{"formula": "Mn3O4", "sg": "I41/amd", "case": "temperature: 300", "xc": "Boltzmann equation in the hybrid HSE06", "average phonon broadening relative to mode frequency at 300 K from the BTE with the HSE06 hybrid functional [%]": 1.71, "coherence fraction κ_C/κ_L at 300 K (HSE06, BTE) [%]": 4.55}
{"formula": "monoclinic K2Bi8Se13", "sg": "C2/m", "xc": "r²SCAN+rVV10", "V/N [Å3/atom]": 29.9}
{"formula": "orthorhombic MgNiGe", "sg": "Pnma", "xc": "r²SCAN", "bulk modulus K [GPa]": 107}
{"formula": "W2Al3Ge", "sg": "P1", "xc": "r²SCAN", "modulus of rigidity [GPa]": 103, "Young's modulus (Y) [GPa]": 259}
{"formula": "orthorhombic Mg3Pt5", "sg": "Cmmm", "xc": "r²SCAN", "V/N [Å3/atom]": 15.3}
{"formula": "orthorhombic La4O4TeS2", "sg": "Amm2", "xc": "r²SCAN", "volumetric mass density [g/cc]": 5.71, "signed distance to the hull of all other phases (positive above) [meV/atom]": 74, "crystal binding energy relative to isolated atoms [eV atom⁻¹]": 6.28}
{"formula": "LaFeAl4", "sg": "Pmma", "xc": "r²SCAN", "V/N [Å3/atom]": 18.5}
{"formula": "NaTl2Pb", "sg": "I4/mmm", "xc": "r²SCAN", "V/N [Å3/atom]": 28.4}
{"formula": "tetragonal Ga2GeTe", "sg": "I-42d", "xc": "HSE06+D3", "theoretical minimum direct energy gap [eV]": 1.27, "volumetric mass density [g/cc]": 5.51, "signed distance to the hull of all other phases (positive above) [meV/atom]": -8}
{"formula": "cubic CaCu3O4", "sg": "Pm-3n", "xc": "r²SCAN+U, Reuss's bound at 300 K", "K_R (300 K, r2SCAN+U) [GPa]": 158.6}
{"formula": "ScHf4TaGe4", "sg": "P4/m", "xc": "r²SCAN", "frequency of the highest optical mode at q = 0 neglecting LO–TO splitting [cm-1]": 291, "lowest optical phonon frequency [cm-1]": 88, "frequency of Sc vibrating in phase with its periodic images [cm-1]": 238}
{"formula": "Be5Te3Se2", "sg": "C2", "case": "temperature: 300, mass of: Be, mass: 63.5", "xc": "Boltzmann equation in r²SCAN, with Be's mass set to 63.5", "r2SCAN Boltzmann-transport lattice thermal conductivity κ_lat at 300 K, averaged over x, y and z, with the mass of one element artificially changed [W/(m·K)]": 21.71, "largest principal value of the r2SCAN BTE lattice thermal conductivity tensor at 300 K with the mass of one element artificially altered [W/(m·K)]": 22.79, "r2SCAN BTE phonon thermal conductivity κ_ph in the direction of poorest heat conduction at 300 K, with one element assigned a different mass [W/(m·K)]": 20.90, "ratio of maximum to minimum directional lattice thermal conductivity at 300 K from the Boltzmann transport equation with r2SCAN and an altered atomic mass for one element": 1.09, "isotopically pure average lattice thermal conductivity at 300 K (r2SCAN, BTE, one element's mass changed) [W/(m·K)]": 22.63, "mean fractional linewidth ⟨Γ/ω⟩ at T = 300 K from the phonon BTE (r2SCAN, one element assigned a different mass) [%]": 0.42}
{"formula": "rhombohedral SmOF", "xc": "r²SCAN", "V/N [Å3/atom]": 14.2}
{"formula": "ilmenite-type ZnGeO3", "xc": "HSE06", "theoretical E_gap [eV]": 4.49}
{"formula": "orthorhombic Zn2InPN4", "sg": "Pmn21", "xc": "r²SCAN", "volumetric mass density [g/cc]": 6.00, "signed distance to the hull of all other phases (positive above) [meV/atom]": -24, "crystal binding energy relative to isolated atoms [eV atom⁻¹]": 3.93}
{"formula": "CuPt-ordered InGaP2", "xc": "HSE06+D3", "E_form [eV atom⁻¹]": -0.36}